DFT results

r2SCAN-D4//ωB97X-D3(BJ) run on ionizing collision of an electron with a free AlCl(AsH₃) molecule producing Al(AsH₃) + Cl⁺ + 2e (remark: not checked against measurements) finished: thermochemical threshold at 0 K = 17.94 eV